With HSE12+SOC, we obtain for TiNbCAs (P63mc) a calculated band gap Eg of 0.00 eV.
With r2SCAN+SOC, we obtain for Zr2Zn2Al3In (Fmmm) (remark: doubtful: it includes the strain energy of another functional's geometry) a formation energy from the elements of -0.45 eV atom⁻¹.
With r²SCAN, we obtain for IrPt2Fe (Pmmm) (remark: not the ground state) a magnetization M of 1.04 Bohr magnetons per atom.
With PBEsol, we obtain for Nb4W5 (P-3m1) (remark: without LO-TO splitting) a top zone-centre optical mode of 245 1/cm.
With LDA, we obtain for BaMgSnSe4 (P4/nbm) a calculated lowest direct band-gap energy E_dir of 1.575 eV.
Calculations on Ti2NbMo3N6 (R3) with HSE06 yield a near-Fermi-level density of states (DOS, window half-width ≈ 0.4 eV) of 0.277 states/eV per atom.
Calculations on Mg2HfTiO6 (R3) (uniaxially strained by +1.5% along [0001]) with HSE06+BSE yield a binding energy E_bind of the lowest momentum-direct exciton of 1.197 eV, an energy of the lowest optically active exciton of 4.404 eV and a 589 nm refractive index with excitonic contributions included of 2.181.
With rVV10, we obtain for P2SSe2 (R-3m) a V/N of 20.9 Å³/atom.